Simulation summary

Mg2NiPdO6 (R3) by LDA+U (remark: doubtful: it includes the strain energy of another functional's geometry) → energy of mixing from MgNiO3 and MgPdO3 in the R-3 structure 4.793 meV/atom